When In2O3:Nb (Ia-3, [Nb] = 9.5×10²⁰ cm⁻³, 3.12% of In sites) (periodic neutral impurity centers of point group 2, first coordination shell of 6 O, pristine r2SCAN lattice vectors, non-SOC calculation) is calculated with r2SCAN (remark: not checked against measurements; another form is close in energy, and other methods may prefer it), the mean energy of the second-lowest Nb d level in the conduction band (above the valence band edge) is 4.37 eV, the bottom of the second-lowest Nb d level in the conduction band (above the valence band edge) is 4.27 eV, the top of the second-lowest Nb d level in the conduction band (above the valence band edge) is 4.46 eV, the filling of the second-lowest Nb d level in the conduction band is 0.0 % and the share on Nb of the second-lowest Nb d level in the conduction band is 49 %.